DFT results

compound & space group & functional & remark & net magnetization [Bohr magnetons per atom] \\
\hline
rhombohedral Zn$_4$TeSe$_3$ & #160 & HSE06 hybrid DFT & - & 0.00 \\
tetragonal CsLa$_2$Ti$_2$NbO$_{10}$ & #99 & r2SCAN meta-GGA & - & 0.00 \\
cubic AcFeO$_3$ & #221 & r2SCAN+U & - & 0.00 \\
orthorhombic BaNi$_5$Ge$_3$ & #63 & r2SCAN meta-GGA & - & 0.00 \\
hexagonal Co$_2$Al$_5$ & #194 & r2SCAN meta-GGA & - & 0.00 \\
hexagonal Li$_3$Ni$_2$Al$_3$ & #189 & r2SCAN meta-GGA & the magnetic order is undecided & 0.02 \\
tetragonal Sr$_2$RuN$_2$ & #139 & r2SCAN meta-GGA & - & 0.00 \\
Sc9In3O2 & P-3m1 & r2SCAN meta-GGA & - & 0.27 \\
CuAl2AsSe2 & I-4m2 & HSE06 hybrid DFT & - & 0.00 \\
orthorhombic NaV$_2$O$_4$ & #59 & HSE06 hybrid DFT & the magnetic order is undecided & 0.43 \\
monoclinic ZnZrNb$_2$O$_8$ & #15 & HSE06 hybrid DFT & - & 0.00 \\
tetragonal CdIn$_2$Se$_4$ & #111 & r2SCAN+rVV10 & - & 0.00 \\
tetragonal Rh$_2$ZnH$_2$ & #139 & r2SCAN meta-GGA & - & 0.00 \\
Hg4ZnSe5 & R3m & r2SCAN+rVV10 & - & 0.00 \\
rhombohedral InGeTe$_3$ & #148 & HSE06 hybrid DFT & - & 0.00 \\
orthorhombic ScTe$_2$ & #71 & r2SCAN+U+rVV10 & - & 0.00 \\